| formula | symmetry | case | theory | remark | result |
|---|---|---|---|---|---|
| Cu4Mg2Ca | #140 | - | EV93 | - | density of states within about 0.4 eV of the Fermi energy 0.421 states/eV per atom |
| RuCaBa2O6 | #225 | - | DFT-r2SCAN | not the ground state | total magnetic moment per atom 0.20 μ_B/atom |
| SnI2O6F2 | #4 | neutral point defect V_F (site 2 of 2), vs. pure elements, 44 atoms/cell | r2SCAN+rVV10 | - | formation enthalpy 4.69 eV |
| Cd8SSeTe6 | #8 | - | r2SCAN0+SOC | - | calculated maximum bandgap in the neighbourhood of the Fermi energy 1.710 eV; calculated ε(lowest unoccupied) − ε(highest occupied) 1.710 eV |
| Cu3Pd2Y2 (100) surface | #12 | film thickness 8.9 Å | DFT-r2SCAN | - | work function 3.30 eV |
| Ca3Cu2Al7 | C2/m | (100) surface, 13.5 Å film | DFT-PBEsol | - | surface formation energy 1.13 J/m² |
| In7P5Sb2 | #160 | neutral point defect V_In (site 2 of 7), cell size N_atoms = 42 | optB88-vdW | doubtful: the moment doesn't fit the electron count, so bands are partly filled on this k-mesh | total spin moment per cell 1.836 μB; maximum spin magnetic moment on a single atom 0.209 μB |
| Mn3Ga2Al | Cmmm | neutral Mn vacancy (next to 2 Al, 6 Ga and 4 Mn), 36-atom cell, from the pure elements | DFT-PBEsol | - | formation enthalpy 0.88 eV |
| Zn6ScY | #123 | point defect Hg_Zn (next to 8 Zn), 1 out of 24 | DFT-HSE06 | - | density of states within about 0.4 eV of the Fermi energy 0.261 states/eV per atom |
| HfInN2 | P4/nmm | - | optB88-vdW | - | density of states within about 0.4 eV of the Fermi energy 0.191 states/eV per atom |
| Cd4Zn2Se5Te | Cm | neutral H interstitial, 36-atom cell, from the pure elements | DFT-HSE06 | doubtful: it includes the strain energy of another functional's geometry | formation enthalpy 2.46 eV |
| VCaAs2O8 (100) surface | #12 | film thickness 12.0 Å | HSEsol | - | maximum spin magnetic moment on a single atom 0.200 μB |
| VLiSe2 (11-20) surface | #160 | film thickness 13.4 Å | DFT-HSE06 | - | ionization energy 5.12 eV |
| In3Se4 | #166 | two-dimensional crystal, number of layers: 1 | MACE-MPA-0 (machine-learned potential) | doubtful: it includes the strain energy of another functional's geometry | ΔHf -0.49 eV/atom |
| NiPd2RuGe2 (001) surface | #137 | film thickness 19.1 Å | DFT-HSE06 | - | density of states within about 0.2 eV of the Fermi energy 0.526 states/eV per atom |
| InPd3 | #221 | point defect Re_Pd, 1 out of 24 | DFT-PBEsol | - | density of states within about 0.4 eV of the Fermi energy 0.696 states/eV per atom |